a-Si3N4 with 4.3 NH2/nm² and 4.3 NH/nm², RuO4 adsorbed on a full inhibitor layer of HCOOH (bound by HCOOH + NH2* → CHO2* + NH3; 4.3 per nm²), 1.16 nm² cell by transition-state theory on optB88-vdW//r2SCAN+rVV10 (remark: not checked against measurements; one patch of a glass that a learned potential made; the slab has a lower form; with estimated vibrations) → Arrhenius desorption activation energy of the intact molecule at 250 °C 0.48 eV, decadic logarithm of the molecular desorption rate constant in s⁻¹ at 150 °C 9.6, decadic logarithm of the molecular desorption rate constant in s⁻¹ at 250 °C 10.8, decadic logarithm of the molecular desorption rate constant in s⁻¹ at 350 °C 11.5
Si2H6 on Mo(111) by rev-vdW-DF2 (remark: this method missed its lab check on binding energies; some starts fell apart, so it may be short-lived) → harmonic free energy of adsorption at 10 Pa and 200 °C -0.82 eV, harmonic free energy of adsorption at 10 Pa and 300 °C -0.56 eV, harmonic free energy of adsorption at 10 Pa and 400 °C -0.30 eV
polar orthorhombic (Pca21) HfO2 with Dy on 12.5% of the cation sites and compensating vacancies on 3.12% of the O sites, stress-free, one quasi-random Hf28Dy4O62 cell, uniform polarization reversal with oxygen crossing the cation planes, through Pbcm by r2SCAN (remark: the same calculation in r2SCAN+rVV10 missed its lab check; real films switch at far lower fields) → intrinsic coercive field for forward switching, from the steepest slope of the energy path 23.7 MV/cm, intrinsic E_c from the steepest slope of the path (backward) 30.8 MV/cm
one copper atom incorporated on the iridium sublattice of IrSi at 3.5 Å below the silicon-terminated (011) face, axes b < a < c by BEEF-vdW on rescaled rev-vdW-DF2 geometries (remark: the same calculation in rev-vdW-DF2 missed its lab check on pure metals) → energy to replace one iridium atom with copper using the elemental solids as reservoirs 0.82 eV
NH2/H-terminated AlN(10-10) (one NH2 on each surface Al, one H on each surface N), loss peak (mostly the scissor of NH2 bonded to Al) in the infrared difference spectrum (after less before, reacting groups only, field normal to the surface, 20 cm-1 line width) of the step N-H* + SiMe3(NMe2) → N-SiMe3* + HNMe2, 0.9 nm² cell by r2SCAN+rVV10 (remark: not checked against measurements; the product may have lower forms) → equivalent single-line IR intensity of the bleach (peak-height basis, per cell) 32 km/mol
vapor-phase oxidative addition (OA) step RhCl3 + HI → RhHCl3I by CCSD(T)//ωB97X-D3(BJ) (remark: the same calculation in ωB97M-V missed its lab check on transition metals' reaction enthalpies; a ground state's spin is unsure; a species has a lower, rearranged form) → ΔH of reaction at 298 K -29.1 kJ/mol
low-density amorphous structure of InGaZnO4 at 5.24 grams per cubic centimetre, O atom (bonded to 2 In and 1 Zn; 2.56 Å from the defect) at an O vacancy holding one H (charge +1; as H on metal; the missing O was bonded to 1 In, 1 Ga and 1 Zn; nearest metals Ga at 1.6 Å, Zn at 2.1 Å, In at 2.5 Å, Zn at 3.0 Å and In at 3.6 Å) by HSE06 on r2SCAN geometries (remark: such values missed their lab check; a learned potential made the glass) → C_Q(¹⁷O) -5.63 MHz
P21/c ZrO2 with 6.25% of the cations replaced by Dy, charge-balanced by O vacancies at 1.56% site concentration, stress-free, one quasi-random Zr30Dy2O63 cell by LDA → ε_r^S (static, mean) 19.0, smallest principal component of the clamped static dielectric tensor 16.0, ε_2^S (static, ε_1^S ≤ ε_2^S ≤ ε_3^S, principal values) 19.6, highest principal static relative permittivity at constant strain 21.4
pair of neutral He and Au atoms in vacuum, lowest electronic state found, relative to the separate atoms by scalar-relativistic r2SCAN (remark: not checked against measurements) → E_int at R = 0.35 Å 717.5 eV, E_int at R = 0.4 Å 505.9 eV, E_int at R = 0.45 Å 363.2 eV, E_int at R = 0.5 Å 265.0 eV, E_int at R = 0.6 Å 147.5 eV, E_int at R = 0.7 Å 86.13 eV
the gas-phase dissociation GeMe2Br → GeMe2 + Br by ωB97M-V//ωB97X-D3(BJ) (remark: not checked against measurements; a structure keeps a stray imaginary mode) → ΔE_diss(0 K) 2.45 eV
W(110) with 5.3 Cl/nm² on the terrace, etch step *WOCl + *Cl → WOCl2(g) (the W is an adatom, and takes Cl from the terrace), 1.13 nm² cell by RPBE//r2SCAN+rVV10 (remark: not checked against measurements) → reaction energy to the adsorbed products, before desorption 0.46 eV, energy change to the adsorbed product in its lowest-energy binding mode found 0.04 eV
cyclo[CH(SiCl2)CHCHCHCH]* → cyclo[CH(SiCl)CHCHCHCH]* + Cl* on Ru/Si-terminated CsCl-type RuSi(110) by rev-vdW-DF2 (remark: not checked against measurements) → ΔE_rxn (species adsorbed separately) 0.32 eV
vacuum-separated HfO2 (011) slab containing 8 cation planes and constructed from the non-centrosymmetric orthorhombic structure (space group Pca2_1), polar axis c, with 4 H2O taken up on each face per 37 Å² cell by one-shot HSE06 on r2SCAN+rVV10 orbitals and geometries (remark: not checked against measurements; includes the effect of the field from its faces' net charge) → surface excess energy per unit area relative to the parent crystal and gaseous H2O at 0 K, averaged over both sides -0.187 J/m^2, energy above the monoclinic bulk (space group P21/c), with H2O referenced to the free molecule at 0 K 17.8 meV per cation
pair of neutral Cr and Br atoms in vacuum, lowest electronic state found, relative to the separate atoms by scalar-relativistic MP2 (remark: not checked against measurements; less sure, as one determinant describes the pair poorly) → E_int at R = 1.1 Å 72.35 eV
Al2O3 on As-terminated In0.5Ga0.5As(001), Al atom (bonded to 6 O at 1.86 to 2.15 Å; 3.0 Å into the amorphous Al2O3 from the interface) in a stack by HSE06 ΔSCF (remark: atoms' shifts narrowly missed their lab check; one small model of the interface; the alloy is an ordered stand-in; the frozen core made Al's shifts 12% off in test molecules) → Al 2p chemical shift from the average binding energy in the bulk-like region of the amorphous Al2O3 -0.19 eV
p(2×2) asymmetric-dimer reconstruction of clean Si(100), C atom (in C3H10NSi; bonded to 3 H and Si; one of 3 alike) of reacted SiMe3(NHSiMe3) (split into C3H9Si (on Si) and C3H10NSi (on Si)), coverage 0.85 per nm² by r2SCAN on r2SCAN+rVV10 geometries (remark: other products may be lower) → ground-state Bader charge of C -0.64 e, final-state Bader charge of C, including the core-hole charge -1.38 e, number of electrons gained by the adsorbate on core-hole formation from Bader analysis, which overestimates the charge transfer 0.27, spread of the C 1s initial-state shifts across like atoms (highest minus lowest) 0.12 eV
amorphous Ga-Zn-O with Ga:Zn = 2:1, Ga atom (bonded to 5 O; to 4 O without the defect; 2.67 Å from the defect) at interstitial H (charge +1; as a hydroxyl; nearest metals Zn at 2.2 Å, Zn at 2.4 Å, Zn at 2.5 Å, Ga at 2.7 Å and Zn at 2.9 Å) by HSE06 on r2SCAN geometries (remark: such values missed their lab check; a learned potential made the glass) → ⁷¹Ga quadrupole coupling constant (C_Q) 14.8 MHz
SiO2 film on the Si(001) substrate, O atom (bonded to 2 Si at 1.63 Å with an angle of 128°; 3.4 Å from the defect's centre; 4.7 Å into the amorphous SiO2 from the interface) at a Si dangling bond (backed by three O) (charge 0; spin moment 1 μB; 3.1 Å into the amorphous SiO2 from the interface) in a stack by PBEsol ΔSCF on HSE06 geometries (remark: atoms' shifts narrowly missed their lab check; one small model of the interface) → initial-state contribution to the O 1s core-level shift relative to the same atom without the defect 0.01 eV, final-state contribution to the O 1s core-level shift relative to the same atom without the defect -0.01 eV
an extra Sr atom in amorphous Al2O3, Fermi level at mid-gap by r2SCAN (remark: not checked against measurements; a learned potential made the glass) → most stable charge state 2 e
adsorbed sulfur atom on freestanding single-layer MoS2 (2H phase) under a biaxial tensile strain of 4% by HSE06 (remark: not checked against measurements) → E_form of the neutral defect relative to bulk α-S 1.08 eV, formation energy at q = 0 under molybdenum-rich conditions 2.47 eV, formation energy at q = 0 under sulfur-rich conditions 1.08 eV
clean (010) face of orthorhombic NiSi (Pnma, shortest axis b), W atom (bonded to 6 F, and to Si of the surface) of intact adsorbed WF6, coverage 0.89 per nm² by PBEsol ΔSCF on r2SCAN+rVV10 geometries (remark: its lab check passed, but had no case like this; the thin slab distorts; the surface is metastable, as it has a lower form; partly dissociated, with a bond stretched by over 18%; its calibration, in a metal, may not carry over; at best metastable, as a reacted form is lower; less sure for a transition metal in a compound) → BE(W 4f7/2) relative to the Fermi edge with single-line experimental calibration 33.82 eV
hafnium substituted on the zirconium site at the 180° domain wall on (100) in ferroelectric Pca2_1 ZrO2, with the tetragonal pattern reversed and the polar layers in register, charge 0, defect at (0, 0, 0) of the non-polar parent's cell, one defect per 51 Å² of wall, wall moving with oxygen crossing the cation plane by r2SCAN+rVV10 (remark: not checked against measurements) → migration barrier for the domain-wall step through the defect, easier direction 0.096 eV, domain-wall step barrier through the defect, harder direction 0.118 eV, overall energy barrier for the domain wall to pass the defect, easier direction 0.129 eV, overall energy barrier for the domain wall to pass the defect, harder direction 0.133 eV, DW migration barrier, defect-free, same wall area 0.077 eV
amorphous-phase Zr2Al2O7, reaction Al-O + NH3 → Al-NH2 + H-O of one molecule with one Al-O bond, at one 1.79 Å bond picked for a low product, with the attacked Al bonded to 4 O, and the leaving O to 2 Al and 1 Zr at angles of 112° and 135° to the bond, at the transition state by r2SCAN+rVV10 (remark: a learned potential made the glass; other bonds change too; the attacked bond doesn't fully break) → Bader charge on Al at the site of attack 2.49 e, atoms-in-molecules (AIM) net charge of the leaving oxygen -1.46 e, Bader charge of the molecule-derived N -1.60 e, q_Bader(transferred H) 0.61 e
an isolated pair of neutral Ba and Hg atoms, lowest electronic state found, classical scattering by the repulsive part of the potential, by centre-of-mass energy by scalar-relativistic Hartree-Fock (remark: not checked against measurements) → MTCS at 100 eV 6.18 Å², MTCS at 300 eV 4.01 Å², MTCS at 1000 eV 2.35 Å², MTCS at 3000 eV 1.31 Å²
isolated Ru adatom on Ru(0001) with 0.25 ML of Si substituted into the surface layer by transition-state theory on RPBE with PBEsol's prefactor (remark: not checked against measurements; the added element's arrangement is assumed) → site-to-site jump frequency per path along the easiest direction at 25 °C 0.00021 s⁻¹, site-to-site jump frequency per path along the easiest direction at 100 °C 0.39 s⁻¹, site-to-site jump frequency per path along the easiest direction at 250 °C 2000 s⁻¹, site-to-site jump frequency per path along the easiest direction at 400 °C 240000 s⁻¹
freestanding monolayer 2H-MoSe2 with O2 at the Se site by rev-vdW-DF2 (remark: not checked against measurements) → E_form (neutral, O2(g) and Se(s) reservoirs) -1.69 eV
amorphous In-Zn oxide (In:Zn = 1:1), O atom (bonded to 3 In and 1 Zn; 3.76 Å from the defect) at interstitial H (charge -1; as H on metal; nearest metals In at 1.8 Å, Zn at 2.3 Å, Zn at 2.6 Å, Zn at 2.7 Å and In at 3.2 Å) by HSE06 on r2SCAN geometries (remark: such values missed their lab check; a learned potential made the glass; usually not the lowest form at this charge) → C_Q(¹⁷O) 4.18 MHz
interstitial N at the coincidence interface of Al3Sc(111) with Ti(0001), most stable site, one solute atom per 0.87 nm², matched at 1:4 surface cells, rotated by 0°, Ti strained by -1.6% and -1.6% by r2SCAN (remark: an idealized interface, with no sites tried inside the Ti) → distance from the N solute to the nearest Al atom 1.99 angstrom, distance from the N solute to the nearest Ti atom 2.07 angstrom, distance from the N solute to the nearest Sc atom 2.15 angstrom, nitrogen solute atomic volume from Voronoi analysis 8.8 Å^3
gas-phase ion-pair formation e⁻ + iPrNH2 → NHiPr⁺ (rearranged) + H⁻ + e⁻, parent molecule: isopropylamine by B2GP-PLYP-D3(BJ)//ωB97X-D3(BJ) (remark: not checked against measurements) → 0 K thermochemical limit for the reaction 8.45 eV
amorphous TiO2 with 4.1 OH per nm², reaction C6H11O* + H2 → C6H12O + H* at a full inhibitor layer of 3-hexyne (bound by hexyne + H* → C6H11*; 2.7 per nm²), 1.46 nm² cell by optB88-vdW//r2SCAN+rVV10 (remark: r2SCAN+rVV10 missed its lab check on layers' densities and losses; one patch of a glass that a learned potential made) → activation barrier relative to the adsorbed state 1.64 eV, transition-state energy relative to the separated reactants 1.54 eV, ΔE, separated reactants → adsorbed products 1.27 eV, reaction energy from the separated reactants to the separated products 2.37 eV, ΔE_des (gaseous product) 1.10 eV
hydroxylated α-Al2O3(0001), with 15.3 bridging OH per nm², Zr atom (in C6H18N3Zr; bonded to 3 N, and to 3 O of the surface) of the adsorbed product of the step O-H* + Zr(NMe2)4 → O-Zr(NMe2)3* + HNMe2, coverage 0.73 per nm² by r2SCAN ΔSCF on r2SCAN+rVV10 geometries (remark: not checked against measurements; the product may have lower forms; less sure for a transition metal in a compound) → core-level Zr 3d5/2 binding-energy shift (relative to Zr bonded to 4 N in gaseous Zr(NMe2)4) -0.66 eV, initial-state part of the Zr 3d5/2 shift (relative to Zr bonded to 4 N in gaseous Zr(NMe2)4) -0.02 eV, final-state (screening) part of the Zr 3d5/2 shift (relative to Zr bonded to 4 N in gaseous Zr(NMe2)4) -0.64 eV
the gas-phase oxidative addition W(CO)5 + SiH4 → WH(SiH3)(CO)5 by r2SCAN-D4//ωB97X-D3(BJ) (remark: the same calculation in ωB97M-V missed its lab check on transition metals' reaction enthalpies; the bond is only partly broken in the product) → ΔH of reaction at 298 K -80.3 kJ/mol